formula  symmetry  method  ΔH_f [eV/atom]
AsPS3  No. 46  r2SCAN+rVV10  -0.07
Au4PtMg5  No. 123  DFT (r2SCAN)  -0.67